Computed values

At the r²SCAN+rVV10 level, MeCHO adsorbed on amorphous SiO2 with 4.1 F per nm² (coverage 0.69 per nm², reacted: its O on 1 Si, 1 of its C on 1 O, inserted into a surface bond, and in the surface 1 Si-O bond opened) (remark: not checked against measurements; one small patch, and a learned potential made the glass; the surface is metastable, as it has a lower form; other products may be lower) shows a reactive adsorption energy from the gas (negative if exothermic) of -1.12 eV.
According to rev-vdW-DF2, Mo(110) with adsorbed CF$_{2}$ and no other surface species or termination layer (coverage 0.89 per nm², reacted: split into CF (on Mo) and F (on Mo), 1 C-F bond opened) (remark: the same calculation in r2SCAN+rVV10 missed its lab check; other products may be lower) has a reactive adsorption energy from the gas (negative if exothermic) of -4.87 eV.
According to HSE06-D3//r²SCAN+rVV10, CF$_{3}$COOH adsorbed on silicon (100)-(2×1) terminated with one Cl per dimer atom (coverage 0.85 per nm², reacted: 1 of its O on 1 Si, 1 of its C on 1 Si, inserted into a surface bond, and in the surface 1 Si-Si bond opened) (remark: not checked against measurements; other products may be lower) has a reactive adsorption energy from the gas (negative if exothermic) of -0.28 eV.
At the rev-vdW-DF2//r²SCAN+rVV10 level, SiCl4 adsorbed on hydroxylated wurtzite ZnO(10-10), with 3.0 terminal OH, 3.0 bridging OH and 3.0 H2O per nm² (coverage 0.75 per nm², reacted: split into SiOHCl3 (with OH from the surface, unbound) and Cl (on Zn), 1 Si-Cl bond opened) (remark: not checked against measurements; other products may be lower) shows a reactive adsorption energy from the gas (negative if exothermic) of -1.50 eV.
At the rev-vdW-DF2 level, ClF$_{3}$ on the TiN(111) surface passivated by 1 ML of oxygen in the next nitrogen lattice sites, a third of it O-H groups and the rest bare O (coverage 1.08 per nm², reacted: split into Cl (on Ti), 2 × F (on Ti) and HF (with H from the surface, unbound), 3 Cl-F bonds opened) (remark: not checked against measurements; an idealized termination) shows a reactive adsorption energy from the gas (negative if exothermic) of -9.45 eV.
According to r²SCAN+rVV10, TiCl$_{4}$ on the bare Ge(111) (2×2) adatom–rest-atom surface (coverage 0.60 per nm², reacted: split into TiCl3 (on Ge) and Cl (on Ge), 1 Ti-Cl bond opened) (remark: this method missed its lab check; other products may be lower) has a reactive adsorption energy from the gas (negative if exothermic) of -1.03 eV.
At the r²SCAN+rVV10 level, clean NiAl(110) with adsorbed Br$_{2}$ (coverage 1.08 per nm², reacted: split into 2 × Br (on Al and Ni), 1 Br-Br bond opened) (remark: this method missed its lab check) shows a reactive adsorption energy from the gas (negative if exothermic) of -3.89 eV.
According to rev-vdW-DF2//r²SCAN+rVV10, H$_{2}$S on clean monoclinic HfO$_{2}$($\bar{1}$11) (coverage 0.76 per nm², reacted: split into SH (on Hf) and H (on O), 1 S-H bond opened) (remark: not checked against measurements; other products may be lower) has a reactive adsorption energy from the gas (negative if exothermic) of -1.35 eV.
According to RPBE-D3//r²SCAN+rVV10, atomic N adsorbed on hydroxylated anatase TiO2(001), with 4.7 terminal OH per nm² (coverage 0.78 per nm², reacted: NH (with H from the surface, on O and Ti)) (remark: not checked against measurements; the real surface's reconstruction is left out; other products may be lower) has a reactive adsorption energy from the gas (negative if exothermic) of -2.17 eV.
At the r²SCAN+rVV10 level, Ta(110) with adsorbed W(CO)$_{6}$ and no other surface species or termination layer (coverage 0.81 per nm², reacted: split into WC5O5 (on Ta) and CO (on Ta), 1 W-C bond opened) (remark: this method missed its lab check; other products may be lower) shows a reactive adsorption energy from the gas (negative if exothermic) of -9.87 eV.
According to ωB97M-V//r²SCAN+rVV10, adsorbed F$_{2}$ on β-Si$_{3}$N$_{4}$(0001) terminated with 6.0 F plus 6.0 NH per nm² (coverage 0.67 per nm², reacted: split into F (on N) and F (on Si), 1 F-F bond opened) (remark: not checked against measurements; other products may be lower) has a reactive adsorption energy from the gas (negative if exothermic) of -2.31 eV.
At the r²SCAN+rVV10 level, MoOCl$_{4}$ adsorbed on the clean NiSi(010) surface, indexed in the Pnma setting with b shortest (coverage 0.89 per nm², reacted: split into MoOCl3 (on Ni and Si) and Cl (on Si), 1 Mo-Cl bond opened) (remark: not checked against measurements; the thin slab distorts; the surface is metastable, as it has a lower form; other products may be lower) shows a reactive adsorption energy from the gas (negative if exothermic) of -4.64 eV.
At the HSE06-D3//r²SCAN+rVV10 level, adsorption system of PCl$_{3}$ on hydroxylated ZrO$_{2}$($\bar{1}$11) (monoclinic phase), 4.5 bridging OH nm^-2 (coverage 0.75 per nm², reacted: split into PCl (on O) and 2 × Cl (on Zr), 2 P-Cl bonds opened) (remark: not checked against measurements; other products may be lower) shows a reactive adsorption energy from the gas (negative if exothermic) of -2.49 eV.
According to RPBE-D3//r²SCAN+rVV10, SiH2(NEt2)2 adsorbed on amorphous InGaZnO4 with 6.9 OH per nm² (coverage 0.43 per nm², reacted: SiC8H23N2 (with H from the surface, on Ga and O)) (remark: not checked against measurements; one small patch, and a learned potential made the glass; the surface is metastable, as it has a lower form; other products may be lower) has a reactive adsorption energy from the gas (negative if exothermic) of -2.10 eV.
At the HSE06-D3//r²SCAN+rVV10 level, clean AlN(10$\bar{1}$0) with adsorbed HCl (coverage 1.08 per nm², reacted: split into Cl (on Al) and H (on N), 1 Cl-H bond opened) (remark: not checked against measurements) shows a reactive adsorption energy from the gas (negative if exothermic) of -3.57 eV.
According to ωB97M-V//r²SCAN+rVV10, F$_{2}$ adsorbed on the hydroxylated (0001) surface of α-Al$_{2}$O$_{3}$, with 15.3 bridging OH groups per nm² (coverage 0.73 per nm², reacted: split into F (on O) and HF (with H from the surface, unbound), 1 F-F bond opened) (remark: not checked against measurements) has a reactive adsorption energy from the gas (negative if exothermic) of -2.22 eV.
According to optB88-vdW, CF$_{2}$/C54-TiSi$_{2}$(001), clean surface (coverage 0.64 per nm², reacted: split into CF (on Si and Ti) and F (on Ti), 1 C-F bond opened) (remark: not checked against measurements; the thin slab distorts; the surface is metastable, as it has a lower form; other products may be lower) has a reactive adsorption energy from the gas (negative if exothermic) of -5.32 eV.
At the rev-vdW-DF2 level, Sn(tBu)(NMe2)3 adsorbed on bare Cu(111) (coverage 0.67 per nm², reacted: split into SnC8H21N2 (on Cu) and C2H6N (on Cu), 1 Sn-N and 1 C-H bonds opened and 1 N-H bond formed) (remark: the same calculation in r2SCAN+rVV10 missed its lab check; other products may be lower) shows a reactive adsorption energy from the gas (negative if exothermic) of -2.35 eV.
At the rev-vdW-DF2//r²SCAN+rVV10 level, WF6 adsorbed on bare Si0.5Ge0.5(100), with buckled dimers (p(2×2)) (coverage 0.82 per nm², reacted: split into WF5 (on Ge and Si) and F (on Si), 1 W-F bond opened) (remark: the same calculation in r2SCAN+rVV10 missed its lab check; one random arrangement of the alloy; other products may be lower) shows a reactive adsorption energy from the gas (negative if exothermic) of -1.66 eV.
At the HSE06-D3//r²SCAN+rVV10 level, AlMe3 adsorbed on bare rutile GeO2(110) (coverage 0.93 per nm², reacted: split into AlCH3 (on O) and 2 × CH3 (on Ge), 2 Al-C bonds opened) (remark: not checked against measurements; depends on the slab's thickness; counts from the monomer, though the vapour can be largely dimers; other products may be lower) shows a reactive adsorption energy from the gas (negative if exothermic) of -3.92 eV.
According to r²SCAN+rVV10, CoCp2 adsorbed on bare Pt(111) (coverage 0.94 per nm², reacted: split into CoC10H9 (on Pt) and H (on Pt), 1 C-H bond opened) (remark: this method missed its lab check; other products may be lower) has a reactive adsorption energy from the gas (negative if exothermic) of -2.82 eV.
According to rev-vdW-DF2, ZrCl$_{4}$ on bare θ-TaN(0001) with an Ta outermost layer (coverage 1.12 per nm², reacted: split into ZrCl2 (on Ta) and 2 × Cl (on Ta), 2 Zr-Cl bonds opened) (remark: the same calculation in r2SCAN+rVV10 missed its lab check; the surface is metastable, as it has a lower form; other products may be lower) has a reactive adsorption energy from the gas (negative if exothermic) of -4.21 eV.
According to RPBE, Ru(0001) with adsorbed HBr and no other surface species or termination layer (coverage 0.99 per nm², reacted: split into Br (on Ru) and H (on Ru), 1 Br-H bond opened) (remark: the same calculation in r2SCAN+rVV10 missed its lab check; other products may be lower) has a reactive adsorption energy from the gas (negative if exothermic) of -2.03 eV.
According to r²SCAN+rVV10, dicobalt hexacarbonyl tert-butylacetylene adsorbed on bare Rh(111) (coverage 1.01 per nm², reacted: split into Co2C10H10O4 (on Rh) and 2 × CO (on Rh), 1 C-H and 2 Co-C bonds opened and 1 Co-H bond formed) (remark: this method missed its lab check; other products may be lower) has a reactive adsorption energy from the gas (negative if exothermic) of -7.52 eV.